Calculated properties

crystal  case  theory  remark  result
polar Pca2₁ Hf0.5Zr0.5O2 with cation-site fractions of 12.5% Sc and 6.25% W  0 GPa, one Hf13Zr13Sc4W2O64 quasirandom supercell, spatially uniform +P to −P switching, cross-plane oxygen motion through Pbcm  GGA-PBEsol  not checked against measurements  transition-state energy for polarization switching, relative to the initial polar state 161.1 meV per formula unit; energy of the switched state referenced to the as-built state, dopants staying on the same sites 0.3 meV per formula unit; Ps along c (ΔP/2) 70.6 μC cm⁻²
Hf0.5Zr0.5O2:Be (Pca2₁, 3.12% cation-site substitution, 1.56% of O sites vacant for charge balance)  (001) film with εxx = εyy = +2% in the film plane, one Zr16Hf15BeO63 SQS supercell, homogeneous reversal, former spacer layers carrying the polarization afterwards and former polar layers acting as spacers  DFT-LDA  not checked against measurements  transition-state energy for polarization switching, relative to the initial polar state 30.9 meV per formula unit; energy of the switched state referenced to the as-built state, dopants staying on the same sites -2.8 meV per formula unit; Ps along c (ΔP/2) 44.8 μC cm⁻²
wurtzite AlN with Ca on 16.7% of the cation sites and Hf on 16.7% of the cation sites  (0001) film at 0% biaxial strain, one quasi-random Al32Ca8Hf8N48 cell, lowest unconstrained path found for polarization reversal in 48 formula units  GGA-PBEsol  not checked against measurements  transition-state energy for polarization switching, relative to the initial polar state 39.1 meV per formula unit
ferroelectric orthorhombic (Pca2_1) ZrO2 with 1.56% uncompensated oxygen vacancies (per O site)  (001) film, +2% biaxial strain, Zr32O63 supercell, uniform polarization reversal via the tetragonal phase  HSE06 on r2SCAN+rVV10 geometries  not checked against measurements  transition-state energy for polarization switching, relative to the initial polar state 40.5 meV per formula unit
Hf0.25Zr0.75O2:Ga (Pca2₁, 12.5% cation-site substitution, 3.12% of O sites vacant for charge balance)  0 GPa, one Zr21Hf7Ga4O62 quasirandom supercell, spatially uniform +P to −P switching, cross-plane oxygen motion through Pbcm  DFT-LDA  not checked against measurements; the polar phase is strongly distorted; includes an atom's hop to another site  transition-state energy for polarization switching, relative to the initial polar state 133.3 meV per formula unit; energy of the switched state referenced to the as-built state, dopants staying on the same sites 18.7 meV per formula unit; Ps along c (ΔP/2) 76.7 μC cm⁻²
polar orthorhombic (Pca21) HfO2 with Sc on 6.25% of the cation sites and H on 3.12% of the anion sites  stress-free, one quasi-random Hf30Sc2O62H2 cell, uniform polarization reversal through the tetragonal structure  GGA-PBEsol  not checked against measurements  transition-state energy for polarization switching, relative to the initial polar state 73.9 meV per formula unit; energy of the switched state referenced to the as-built state, dopants staying on the same sites 5.7 meV per formula unit; Ps along c (ΔP/2) 51.9 μC cm⁻²
Hf0.5Zr0.5O2 in space group Pca2₁ (No. 29)  (101) film, -3% biaxial strain, one Hf16Zr16O64 SQS, lowest-barrier unconstrained switching path found, 32 f.u.  r2SCAN meta-GGA  not checked against measurements; the path passes a structure below both polar states; its saddle is one of uniform reversal  transition-state energy for polarization switching, relative to the initial polar state 14.9 meV per formula unit
polar Pca2₁ HfO2 with cation-site fractions of 6.25% Sc and 6.25% V  zero stress, one Hf28Sc2V2O64 SQS supercell, coherent switching path through the t-phase  r2SCAN meta-GGA  not checked against measurements; the tetragonal structure is distorted  transition-state energy for polarization switching, relative to the initial polar state 29.8 meV per formula unit; energy of the switched state referenced to the as-built state, dopants staying on the same sites -0.8 meV per formula unit; Ps along c (ΔP/2) 41.2 μC cm⁻²
polar orthorhombic (Pca21) ZrO2 with Sc on 6.25% of the cation sites and H on 3.12% of the anion sites  0 GPa, one Zr30Sc2O62H2 quasirandom supercell, spatially uniform +P to −P switching, cross-plane oxygen motion through Pbcm  HSE06 on r2SCAN+rVV10 geometries  not checked against measurements  transition-state energy for polarization switching, relative to the initial polar state 154.7 meV per formula unit
Hf0.5Zr0.5O2:Sr (Pca2₁, 3.12% cation-site substitution, 1.56% of O sites vacant for charge balance)  (001) film with εxx = εyy = -1% in the film plane, one Zr16Hf15SrO63 SQS supercell, homogeneous reversal, former spacer layers carrying the polarization afterwards and former polar layers acting as spacers  GGA-PBEsol  not checked against measurements  transition-state energy for polarization switching, relative to the initial polar state 58.8 meV per formula unit; energy of the switched state referenced to the as-built state, dopants staying on the same sites 23.1 meV per formula unit; Ps along c (ΔP/2) 52.6 μC cm⁻²
wurtzite GaN with 16.7% Mg and 16.7% Ti on the cation sublattice  (0001) film, +2% biaxial strain, Ga32Mg8Ti8N48 SQS cell, homogeneous polarization switching via the h-BN-like structure  HSE06 on r2SCAN+rVV10 geometries  not checked against measurements  transition-state energy for polarization switching, relative to the initial polar state 279.7 meV per formula unit
HfO2:Ho (Pca2₁, 6.25% cation-site substitution, 1.56% of O sites vacant for charge balance)  zero stress, one Hf30Ho2O63 SQS supercell, coherent switching path through the t-phase  DFT-LDA  not checked against measurements; the tetragonal structure is distorted  transition-state energy for polarization switching, relative to the initial polar state 60.6 meV per formula unit; energy of the switched state referenced to the as-built state, dopants staying on the same sites 15.7 meV per formula unit; Ps along c (ΔP/2) 51.9 μC cm⁻²
wurtzite AlN with 16.7% Mg and 16.7% Ti on the cation sublattice  (0001) film, +3% biaxial strain, Al32Mg8Ti8N48 SQS cell, homogeneous polarization switching via the h-BN-like structure  r2SCAN meta-GGA  not checked against measurements  transition-state energy for polarization switching, relative to the initial polar state 78.6 meV per formula unit; energy of the switched state referenced to the as-built state, dopants staying on the same sites -1.7 meV per formula unit; Ps along c (ΔP/2) 106.6 μC cm⁻²
polar orthorhombic ZrO2 (space group 29) with a cation-site Ce fraction of 12.5%  uniform switching through the tetragonal structure, (111) film, ε_biax = -2%, one quasirandom Zr28Ce4O64 cell  r2SCAN+rVV10  not checked against measurements  transition-state energy for polarization switching, relative to the initial polar state 23.6 meV per formula unit; energy of the switched state referenced to the as-built state, dopants staying on the same sites 9.7 meV per formula unit; Ps along c (ΔP/2) 51.2 μC cm⁻²; spontaneous polarization along the film normal 30.5 μC cm⁻²
wurtzite GaN with 8.33% Mg and 4.17% Ta on the cation sublattice  zero pressure, single Ga42Mg4Ta2N48 SQS realization, uniform (no nucleation or domain walls) switching through the layered hexagonal structure  GGA-PBEsol  not checked against measurements  transition-state energy for polarization switching, relative to the initial polar state 371.0 meV per formula unit; energy of the switched state referenced to the as-built state, dopants staying on the same sites 3.1 meV per formula unit; Ps along c (ΔP/2) 130.4 μC cm⁻²
Hf0.5Zr0.5O2:Zn (Pca2₁, 3.12% cation-site substitution, 1.56% of O sites vacant for charge balance)  uniform switching through the tetragonal structure, (001) film, ε_biax = +2%, one quasirandom Zr16Hf15ZnO63 cell  HSE06 on r2SCAN+rVV10 geometries  not checked against measurements; the band's highest image may be no saddle; the tetragonal structure is no minimum here, so the path may pass by others  transition-state energy for polarization switching, relative to the initial polar state 45.5 meV per formula unit
Hf0.5Zr0.5O2:Sc (Pca2₁, 12.5% cation-site substitution, 3.12% of O sites vacant for charge balance)  film orientation (111), biaxial strain 0%, one Hf14Zr14Sc4O62 SQS, switching path: uniform, via Pbcm, oxygen through the cation planes  HSE06 on r2SCAN+rVV10 geometries  not checked against measurements  transition-state energy for polarization switching, relative to the initial polar state 200.9 meV per formula unit
wurtzite GaN with Dy on 4.17% of the cation sites  stress-free, one quasi-random Ga46Dy2N48 cell, lowest unconstrained path found for polarization reversal in 48 formula units  r2SCAN+rVV10  not checked against measurements  transition-state energy for polarization switching, relative to the initial polar state 112.5 meV per formula unit
ZrO2:Sr (Pca2₁, 6.25% cation-site substitution, 3.12% of O sites vacant for charge balance)  (001) film, 0% biaxial strain, one Zr30Sr2O62 SQS, lowest-barrier unconstrained switching path found, 32 f.u.  r2SCAN meta-GGA  not checked against measurements  transition-state energy for polarization switching, relative to the initial polar state 29.2 meV per formula unit
polar orthorhombic (Pca21) HfO2 with Lu on 6.25% of the cation sites and compensating vacancies on 1.56% of the O sites  (111) film at 0% biaxial strain, one quasi-random Hf30Lu2O63 cell, uniform polarization reversal with the polar and spacer layers swapping roles  GGA-PBEsol  not checked against measurements  transition-state energy for polarization switching, relative to the initial polar state 63.0 meV per formula unit; energy of the switched state referenced to the as-built state, dopants staying on the same sites 14.0 meV per formula unit; Ps along c (ΔP/2) 50.0 μC cm⁻²
polar orthorhombic (Pca21) HfO2 with S on 6.25% of the anion sites  stress-free, Hf32O60S4 cell, uniform polarization reversal with oxygen crossing the cation planes, through Pbcm  GGA-PBEsol  not checked against measurements  transition-state energy for polarization switching, relative to the initial polar state 91.9 meV per formula unit; energy of the switched state referenced to the as-built state, dopants staying on the same sites -0.2 meV per formula unit; Ps along c (ΔP/2) 55.3 μC cm⁻²
wurtzite ZnO doped with 8.33% Cd on the cation sites  (0001) film, -3% biaxial strain, Zn44Cd4O48 SQS cell, homogeneous polarization switching via the h-BN-like structure  GGA-PBEsol  not checked against measurements  transition-state energy for polarization switching, relative to the initial polar state 345.3 meV per formula unit; energy of the switched state referenced to the as-built state, dopants staying on the same sites 0.0 meV per formula unit; Ps along c (ΔP/2) 97.1 μC cm⁻²
wurtzite AlN with 8.33% Ga and 8.33% Lu on the cation sublattice  zero pressure, single Al40Ga4Lu4N48 SQS realization, uniform (no nucleation or domain walls) switching through the layered hexagonal structure  DFT-LDA  not checked against measurements  transition-state energy for polarization switching, relative to the initial polar state 200.2 meV per formula unit; energy of the switched state referenced to the as-built state, dopants staying on the same sites 2.1 meV per formula unit; Ps along c (ΔP/2) 130.4 μC cm⁻²
wurtzite AlN with Zn on 25% of the cation sites and Ge on 25% of the cation sites  stress-free, one quasi-random Al24Zn12Ge12N48 cell, lowest unconstrained path found for polarization reversal in 48 formula units  HSE06 on r2SCAN+rVV10 geometries  not checked against measurements  transition-state energy for polarization switching, relative to the initial polar state 99.7 meV per formula unit